DFT results

Zr2Ru (P-3m1), on the lattice of Ta2Ru | HSE12 | calculated band gap 0.00 eV
tetragonal AuIn2AsTe2 (I-4m2, no. 119) | M08-SO | calculated band gap 0.97 eV
Al6P3As2Sb (P3m1), on the lattice of Ga6P3As2Sb | DFT-PBEsol | calculated band gap 0.25 eV
rhombohedral KY2FeO6 (R-3, no. 148) | PBEsol+SOC | calculated band gap 0.84 eV